Calculated properties

We ran HISS on an In–Au defect pair (In_Si–Au_Si) in Si (M_tot = 2 μ_B at q = 0, M_tot = 1 μ_B at q = -1) (remark: the spin is unsure; such values missed their lab check) and found that its vertical emission energy for radiative electron capture at charge state 0 is 0.46 eV, its vertical absorption energy for exciting an electron from the defect at charge -1 to the conduction band is 0.78 eV, its vertical emission energy for recombination of a valence band hole with the defect in charge state -1 is 0.64 eV and its vertical optical ionization energy, hole to the valence band, initial charge state 0 is 0.96 eV.
When Cd at the Si position in alpha-quartz SiO₂ (P3₂21) (M_tot = 0 μ_B at q = 0, M_tot = 1 μ_B at q = -1) is calculated with DD-r2SCAN (remark: it has rearranged away from the named sites; a lower electronic state was found; such values missed their lab check), the vertical emission energy for radiative electron capture at charge state 0 is 0.81 eV, the vertical absorption energy for exciting an electron from the defect at charge -1 to the conduction band is 10.50 eV, the vertical emission energy for recombination of a valence band hole with the defect in charge state -1 is 0.08 eV and the vertical optical ionization energy, hole to the valence band, initial charge state 0 is 9.77 eV.